Calculated properties

r2SCAN predicts that hcp Al [P63/mmc] (+0.8% uniaxial strain along [0001]) has a near-Fermi-level density of states (DOS, window half-width ≈ 0.2 eV) of 0.390 states/eV per atom and a Fermi velocity averaged over the Fermi surface of 15.10 10⁵ m/s. r2SCAN predicts that Sn3Pb3C4Ge2 [Pmm2] (-3% uniaxial strain along [100], other dimensions held) has an average nearest-neighbor distance of 2.330 Å, a d_min(Ge–first shell) of 2.542 Å and a longest Ge–X distance (X = first-shell neighbor) of 2.673 Å. PBEsol gives MgVO3 [No. 63] a maximum atom-resolved spin moment of 0.992 μ_B. PBEsol gives Sr2AuAsO6 [No. 12] (+1.5% biaxial strain in the (010) plane, other dimensions held) a me* of 3.70 mₑ.